Calculations on an O vacancy with added 2 H near the interface of amorphous SiO2 on amorphous InGaZnO4 (model 2) (3.2 Å into the amorphous InGaZnO4 from interface 1) with DFT (r2SCAN) (remark: one site in one model; a nearby site is lower; a lower state of another sort isn't counted; a lower structure may be missing; the passivant doesn't stay bonded at the defect; binding against interstitial H probably comes from the glass's unlike sites, not an attraction; the defect moves or rebonds away from this site; an unsure charge correction; its depth differs with its charge; not checked against measurements) yield a binding energy (positive if bound) relative to 2 separate atoms of interstitial H 5.0 Å into the amorphous InGaZnO4, Fermi level at mid-gap of amorphous InGaZnO4 of 1.32 eV.